Simulation summary

zero-bias junction of FE Hf0.5Zr0.5O2(001) (Pca2_1) with O-terminated IrO2(100) on both sides, 6 cation planes thick, ordered alloy, rutile IrO2 strained to fit the film, abrupt single-domain model, polarization counted from cubic fluorite, polarity named as it started | r2SCAN+rVV10 (remark: not checked against measurements) | mean out-of-plane polar cation-anion offset in the bulk: 0.29 Å